Simulation summary

When WNbS4 in No. 187 is calculated with DFT-PBEsol (remark: doubtful: it includes the strain energy of another functional's geometry), the formation energy is -1.0 eV/atom.

When Mn2ZnSe4 in No. 227 is calculated with DFT (LDA) (remark: doubtful: it includes the strain energy of another functional's geometry), the formation energy is -0.3 eV/atom.